DFT results

(11-20) Nb2SC MAX phase surface (space group P6_3/mmc), 6.5 Å thick film | DFT (PBEsol) | surface energy per unit area 2.24 J/m²
(100) TiPd2Ag surface (space group Pmmn), 9.2 Å thick film | DFT (PBE) | electronic DOS in a window of about ±0.2 eV centered on the Fermi energy 0.684 states/eV per atom
Ru2PAs (space group Pmc21), (010) surface, 19.4 Å film | SevenNet-l3i5 (machine-learned potential) | surface energy per unit area 1.57 J/m²
(11-20) LiNiSSe surface (space group P3m1), 6.9 Å thick film | DFT (PBEsol) | electronic DOS in a window of about ±0.2 eV centered on the Fermi energy 0.516 states/eV per atom
Li2TaNbO6 (space group R3), Sn substitutional on Nb, 1 out of 4 | DFT (PBEsol) | substitutional energy 6.70 eV
CdS (space group P63/mmc), (11-20) surface, 11.5 Å film | DFT-LDA | calculated lowest direct bandgap 0.960 eV [experiment: bulk CdS (P63mc): band gap 2.42 eV (bulk)]
(11-20) L11 NiCu surface (space group R-3m), 8.6 Å thick film | RPBE (remark: doubtful) | net magnetization 0.20 μ_B/atom
SiGe2N4 (space group P2_1/m) | optB88-vdW | calculated lowest direct bandgap 3.097 eV